Simulation summary

Crystal, System, Theory, Remark, Result
a-InGaZnO4 functionalized with OH at 6.9 groups/nm², "surface Ga atom (bonded to 3 O, and to O of the adsorbate; 1.2 Å below the adsorbate-free surface's top heavy atom) beside intact adsorbed AlMe2(OiPr), adsorbate coverage of 0.86 per nm²", r²SCAN ΔSCF on r²SCAN+rVV10 geometries, "its lab check passed, but had no case like this; one small patch, and a learned potential made the glass; the surface is metastable, as it has a lower form; a bond of the surface opens", core-level Ga 2p3/2 binding-energy shift (relative to the substrate's own line) 0.62 eV; initial-state part of the Ga 2p3/2 shift (relative to the substrate's own line) 0.25 eV; final-state (screening) part of the Ga 2p3/2 shift (relative to the substrate's own line) 0.37 eV
"bare, unpassivated (10-10) GaN", "surface Ga atom (bonded to 4 N, and to Mo of the adsorbate; 1.2 Å below the adsorbate-free surface's top heavy atom) beside the adsorbed product of the step MoO2Cl2 → MoO2Cl* + Cl*, adsorbate coverage of 1.01 per nm²", r²SCAN ΔSCF on r²SCAN+rVV10 geometries, "its lab check passed, but had no case like this; the product may have lower forms", core-level Ga 2p3/2 binding-energy shift (relative to the substrate's own line) 0.54 eV; initial-state part of the Ga 2p3/2 shift (relative to the substrate's own line) 0.69 eV; final-state (screening) part of the Ga 2p3/2 shift (relative to the substrate's own line) -0.15 eV
"hydroxylated β-Ga2O3(010), with 5.8 terminal OH and 5.8 bridging OH per nm²", "Ga atom (in GaHO; bonded to O, and to 4 O of the surface) of the adsorbed product of the step (O)2GaEt* + H2O → (O)2Ga(OH)* + C2H6 (earlier: GaEt3 binds at O-H and loses Et as C2H6, then the grafted group loses Et as C2H6 to another O-H), coverage 0.73 per nm²", HSE06 ΔSCF on r²SCAN+rVV10 geometries, "its lab check passed, but had no case like this; the product may have lower forms", core-level Ga 2p3/2 binding-energy shift (relative to the substrate's own line) -0.05 eV